formula, symmetry, functional, result
KMoOsO6, P-31c, HSE06, theoretical band gap E_g 1.31 eV
PtNiAl2, Fm-3m, MN15-L, density of states within about 0.4 eV of the Fermi energy 0.367 states/eV per atom